Simulation summary

r²SCAN+rVV10 gives the sodium calcium scandium chloride NaCaScCl₆ in P-31c, trigonal a formation energy of -2.5 eV/atom. DFT-r2SCAN gives Nb2MnCo3 in R-3m a formation energy of -0.1 eV/atom.